crystal & space group & system & method & remark & ²⁹Si HFC A_xx (principal value of smallest magnitude) [MHz] & ²⁹Si A-tensor principal component of second-largest magnitude [MHz] & ²⁹Si HF tensor principal value A_ii (largest in magnitude) [MHz] \\
\hline
alpha-quartz SiO2 & P3221 & vacancy of Si next to interstitial H, charge 0, spin 1/2, about C1 symmetry, nucleus: Si with 4 O at 1.60 to 1.61 Å, 4.09 Å from the atom with the most spin & DFT-HSE06 & the isotropic part lacks core polarization & -0.10 & -0.12 & -0.83 \\